Simulation summary

α-Si3N4 (space group P31c), Ca on Si's site, on the 6c site with 4 N neighbours at a mean 1.74 Å by hybrid DFT (HSE06) (remark: this charge state isn't settled) -> nearest-neighbour distance d_NN of Ca (neighbour: N), charge +4 2.30 angstrom, displacement of Ca from the lattice site in charge state +4 1.94 angstrom, nearest-neighbour distance d_NN of Ca (neighbour: N), charge +2 2.26 angstrom, displacement of Ca from the lattice site in charge state +2 2.16 angstrom, nearest-neighbour distance d_NN of Ca (neighbour: N), charge -1 2.25 angstrom, displacement of Ca from the lattice site in charge state -1 2.01 angstrom